Hf-doped Zn₂SnO₄ (P₄₁₂₂), 25% Hf_Sn, 3.1×10²¹ cm⁻³, non-SOC calculation, ordered array of neutral impurities, host at its undoped r2SCAN lattice constants / LAK on r²SCAN geometries (remark: not checked against measurements) / host-core-aligned shift of the valence band maximum (VBM) with doping: -0.019 eV / unfolded weight at the valence band edge E_v: 98 % / hafnium character of the valence band edge: 0.3 % / ΔE_CBM (doped minus undoped, host cores aligned): 0.281 eV / unfolded weight at the conduction band edge E_c: 93 % / hafnium character of the conduction band edge: 1.8 %
amorphous In-Ga-Zn oxide (In:Ga:Zn = 2:3:1), O atom (bonded to 1 In and 2 Ga; 3.95 Å from the defect) at an O vacancy (charge 0; the missing O was bonded to 2 In and 2 Ga; nearest metals Ga at 1.6 Å, In at 2.0 Å, In at 2.2 Å, Ga at 2.2 Å and Zn at 3.5 Å) / r²SCAN (remark: not checked against measurements; a learned potential made the glass; with the core hole its sign may differ) / initial-state O 1s core-level shift (CLS) from the mean O binding energy in the defect-free film: 0.10 eV / initial-state chemical shift of the O 1s XPS binding energy from the same atom's defect-free value: -0.02 eV
4H-silicon carbide (P6₃mc), Cl on the C site, 4H, q = 0, Cs symmetry / HSE06 at r²SCAN's lattice / mean Cl–Si distance (defect Cl to 2 Si neighbours): 2.220 Å
Mg at the coincidence interface of Cu(111) with W(110), one solute atom per 1.11 nm², matched at 10:8 surface cells, rotated by 5.3°, W strained by -0.3% and -2.3% / r²SCAN (remark: this method missed its lab check; an idealized interface, with no sites tried inside the W; the conductor would break within itself first) / Rice-Wang strengthening energy per solute atom (positive = strengthening, negative = embrittling), solute remaining on the W surface: -0.45 eV / areal change in interface separation energy caused by the solute, solute left on the W surface: -0.07 J m⁻²
monoclinic Al₇GaN₈ (Cm), K on the Ga site, alloy with an ordered atomic arrangement / DD-RSH-CAM (remark: a further charge may be stable) / q_max (stable charge states): 2 e / lower end of the stable charge-state range: -2 e
the reaction NH3* → NH2* + H* on Ru(10-15) precovered with 1.8 acac per nm², 1.69 nm² cell, acac: acetylacetonate / r²SCAN+rVV10//rev-vdW-DF2 (remark: the same calculation in rev-vdW-DF2 missed its lab check on clean surfaces' barriers; the clean surface's cell may differ in width) / transition-state destabilization relative to the clean surface, both energies referenced to the gas (positive = less stable): -0.03 eV
the gas-phase protolysis Nb((CH3)3CN)(N(CH3)2)3 + (CH3)3CNH2 → Nb((CH3)3CNH)((CH3)3CN)(N(CH3)2)2 + HN(CH3)2 / ωB97X-D3(BJ) / r(Nb–N) for the bond formed in the first product: 2.02 Å / BO_Mayer(Nb–N) of the new bond in product 1: 0.88 / q_Nb (Hirshfeld, product 1): 0.78 e / r(H–N) for the bond formed in the second product: 1.01 Å / Mayer bond order of the new H-N bond in the second product: 0.98
2H-aluminum nitride, C on the N site complexed with Y on the Al site, charge 0, spin 1/2, about C3v symmetry, nucleus: Y with 4 N at 2.16 to 2.98 Å and 1 C at 2.22 Å, part of the defect, 2.22 Å from the atom with the most spin / DD-PBE0 on HSE06 geometries / spin density integrated over the atom's Voronoi cell: 0.105 electrons
gas-phase insertion Ti(CH3)2Cp2 + SiCl2 → Ti(SiCl2CH3)(CH3)Cp2 / ωB97X-D3(BJ) / r(Ti···C) in the product (cleaved bond): 3.80 Å / Mayer bond order (MBO) of the cleaved Ti–C bond in the product: 0.00 / newly formed Ti–Si bond distance in the product: 2.48 Å / BO_Mayer(Ti–Si) of the new bond in the product: 0.82 / newly formed Si–C bond distance in the product: 1.87 Å / BO_Mayer(Si–C) of the new bond in the product: 1.17
F₂ over fluorinated c-In₂O₃(111) (bixbyite, 3.4 F_br per nm²), associative (non-dissociative) adsorption at 0.56 nm⁻² / r²SCAN+rVV10 (remark: at best metastable, as a reacted form is lower in r2SCAN+rVV10) / Q_Bader(adsorbate), net: -0.37 e / E_vac(after adsorption) − E_vac(before adsorption): 0.36 eV
outward F diffusion at the Si-terminated h-MoSi₂(101̄1) surface, 1.4 F atoms/nm², from the lowest-energy site at a depth of 2.15–4.3 Å to the lowest-energy site within 2.15 Å below the surface / r²SCAN+rVV10 on rescaled rev-vdW-DF2 geometries (remark: not checked against measurements; metastable, as a structure with a displaced host atom lies lower; the saddle leads to a state with a displaced host atom; not the effective barrier, as the route passes a lower minimum that would trap the atom) / saddle-point energy relative to the initial site, ZPE not included: 0.57 eV
a shorted capacitor of polar (Pca21) HfO2 (001) between Ti-ended TiN(111) electrodes, 8 cation planes thick, rock-salt TiN strained to fit the film, abrupt single-domain model, polarization counted from cubic fluorite, with 1/2 O removed and 1/2 N added for each outermost cation at its top interface, polarized toward the top interface / r²SCAN+rVV10 (remark: not checked against measurements; a band edge is near the Fermi level in r2SCAN+rVV10, so carriers may spill into the film) / out-of-plane electric field E_film (negative if opposed to the polarization P): -4.5 MV/cm
amorphous Ga-Zn-O with Ga:Zn = 1:1, Ga atom (bonded to 4 O; 3.09 Å from the defect) at an O vacancy (charge +2; the missing O was bonded to 2 Ga and 1 Zn; nearest metals Zn at 2.1 Å, Ga at 2.1 Å, Ga at 2.5 Å, Ga at 3.1 Å and Ga at 3.7 Å) / r²SCAN (remark: not checked against measurements; a learned potential made the glass; includes a lasting rearrangement of the glass; without the cell's charged background, about 0.2 eV higher per unit of positive charge; with the core hole its sign may differ) / initial-state Ga 1s core-level shift (CLS) from the mean Ga binding energy in the defect-free film: 0.24 eV / initial-state chemical shift of the Ga 1s XPS binding energy from the same atom's defect-free value: -0.18 eV
diffusion of the pair of substitutional S and a vacancy on Si sites along the coincidence interface of C54 TiSi2(001) with Ru(0001), matched at 1:3 surface cells, rotated by 29.9°, Ru strained by 2% and 1.4%, with a the shortest axis and c the longest / GGA-PBEsol (remark: the same calculation in r2SCAN missed its lab check; an idealized interface) / segregation energy relative to the same defect in bulk TiSi₂ (negative = favourable): -0.29 eV
the reactant complex of the gas-phase ligand exchange SiH(OCH3)3 + AlH3 → SiH2(OCH3)2 + AlH2(CH3O), singlet / ωB97X-D3(BJ) / S − ΣS(free reactants) at 298 K, 1 bar: -157.0 J/(mol K) / sum of Hirshfeld charges on the atoms of the first reactant: 0.29 e
pristine GaSb(110), etch step HF(g) → F (on 1 Ga) + H (on 1 Sb) (HF splitting its H-F bond, starting over Ga and Sb), 1.58 nm² surface cell / transition-state theory on RPBE//r²SCAN+rVV10 (remark: not checked against measurements) / log10(r/s⁻¹) for barrier crossing per vacant site from the gas at 1 Torr and 25 °C: -1.4 / log10(r/s⁻¹) for barrier crossing per vacant site from the gas at 1 Torr and 250 °C: 0.4 / log10(r/s⁻¹) for barrier crossing per vacant site from the gas at 1 Torr and 600 °C: 1.5 / log10 of the elementary-step rate constant in s⁻¹ from the adsorbed state at T = 25 °C: 5.4